the CsCl-type calcium telluride (100) surface was studied in r2SCAN, where its surface energy γ equals 0.1 J m-2.
CuCd2InSe4 (I-42m) was studied in derived from DFT (r2SCAN), where its Eg (r2SCAN starting point of G0W0) equals 0.28 eV.
cubic magnesium stannide was studied in r2SCAN, where its net spin moment equals 0.0 μB/atom.
Within the RPA on formation and cohesion (on r2SCAN's orbitals), ZrTaC2 (R-3m) is found to have an atomisation energy per atom within the random phase approximation (RPA) of 7.98 eV atom⁻¹.
melilite-type Ba2CoGe2O7 was studied in the RPA on the spins' coupling (on r2SCAN+U's orbitals) (remark: too small to rank the orders), where its RPA energy difference ΔE = E(AFM) − E(FM) equals -2 meV per magnetic atom.
Within r2SCAN, ZrCuSiAs-type LaMnAsO is found to have a ΔEf of -2.2 eV atom⁻¹.
copper(II) iodate (Cu(IO3)2) (P2_1/m) was studied in HSE06, where its calculated Eg (direct) equals 3.73 eV and its calculated band gap in the presence of spin-orbit coupling equals 3.44 eV.
Within r2SCAN, a (001) slab of tricalcium aluminate (Ca3Al2O6) (I4/mmm) is found to have a surface energy γ of 1.0 J m-2.